First-principles data

Ge2Sn4SiC (space group #38), ε_[100] = -1.6%, uniaxial by PET-MAD-S 1.6 (machine-learned potential) (remark: without LO-TO splitting) → highest optical phonon frequency at Γ 511 1/cm